1. Hf3Zr6W4Ni (space group P63/mmc): PBE ΔHf -0.13 eV per atom
2. Ba1 Pb1 S6 Sn2 (space group #123): SevenNet-l3i5 (machine-learned potential) ΔHf -0.56 eV per atom
3. InSb3Se3Te3 (space group Cm): optB88-vdW ΔHf -0.21 eV per atom
4. Ba3ScMnO6 (space group C2/c): PBE+U ΔHf -3.03 eV per atom
5. HfSn3O8 (space group Pmmm): MACE-MPA-0 (machine-learned potential) ΔHf -2.10 eV per atom
6. Fe1 Si1 (space group #216): PBEsol ΔHf 0.77 eV per atom; vs observed: Fe1 Si1 (Fe1 Si1 type, P213): formation enthalpy -19.2 kcal/mol, or -0.416 eV/atom
7. ordered In0.5Ga0.5Se (space group #123): PBEsol ΔHf -0.40 eV per atom
8. Hf1 Mo1 N4 W2 (space group #156): PET-MAD-S 1.6 (machine-learned potential) ΔHf -0.62 eV per atom
9. In2 Ni1 S4 (space group #227): MACE-MPA-0 (machine-learned potential) (remark: not the ground state) ΔHf -0.39 eV per atom
10. As2 Nb3 P2 Ta1 (space group #8): TPSS (remark: doubtful: it includes the strain energy of another functional's geometry) ΔHf -0.82 eV per atom
11. As1 Ge1 Nb2 (space group #194): r²SCAN ΔHf -0.45 eV per atom
12. Al2B4N5P (space group Cm): rVV10 ΔHf -0.81 eV per atom
13. S2 Se4 Sn3 (space group #12), C2/m order with 44% unlike pairs: PET-OMat-S+D3(BJ) (machine-learned potential) ΔHf -0.43 eV per atom
14. CuAu-ordered In0.5Ga0.5Sb: PBEsol ΔHf -0.10 eV per atom
15. α-CsSb: LDA ΔHf -0.50 eV per atom
16. ordered W0.75Mo0.25O3 (space group #107): LDA ΔHf -2.43 eV per atom